We ran DFT (r2SCAN) on S-site Se (Se_S) in BaAgSF in P4/nmm, no. 129 (sublattice concentration 1/8) and found that its lattice parameter along the a axis is 4.260 Å, its lattice parameter c is 9.378 Å, its ⟨dNN⟩ (dopant site, 4-fold coordination) is 2.759 Å and its volume change per atom is 0.826 %. We ran r2SCAN+D3(BJ) on Se-site Sb (Sb_Se) (next to 3 Sn) in SnPtS₃Se in Cm, no. 8 (sublattice concentration 1/6) and found that its lattice parameter along the a axis is 13.29 Å, its b-axis length is 3.629 Å, its lattice parameter c is 12.63 Å, its ⟨dNN⟩ (dopant site, 3-fold coordination) is 2.899 Å and its volume change per atom is 0.933 %. We ran DFT (r2SCAN) on Ra-site Ba (Ba_Ra) in Ra₂LuSbO₆ in Fm-3m, no. 225 (sublattice concentration 1/8) and found that its lattice parameter along the a axis is 8.444 Å, its ⟨dNN⟩ (dopant site, 12-fold coordination) is 2.969 Å and its volume change per atom is -0.412 %. When Zn-site Cd (Cd_Zn) (site 2 of 2) in BeZn₃O₄ in Pmn2₁, no. 31 (sublattice concentration 1/12) is calculated with DFT (r2SCAN), the lattice parameter along the a axis is 6.192 Å, the b-axis length is 5.399 Å, the lattice parameter c is 5.046 Å, the ⟨dNN⟩ (dopant site, 4-fold coordination) is 2.154 Å and the volume change per atom is 2.097 %.